compound; space group; system; functional; remark; energy difference between A-step and B-step islands (E_A − E_B) [meV]; energy of the A-step island relative to the B-step island, per interatomic spacing along the perimeter [meV]
Rh; Fm3̄m; triangular 10-atom Rh islands on the (111) surface, 6×6 cell, unreconstructed, 1 ML high in bulk stacking, all A-step edges (square microfacets) vs. all B-step edges (triangular microfacets); PBEsol; "not checked against measurements; includes the corners and the periodic images"; 511; 38.1